Computed values

Hf$_2$CN (R$\bar{3}$m, rhombohedral), gap: HSE06, wavelength: 220, period: 114, width: 34, height: 171
functional: r²SCAN, with independent particles
refractive index n of the film at 220 nm: 2.71
extinction coefficient k of the film at 220 nm: 1.41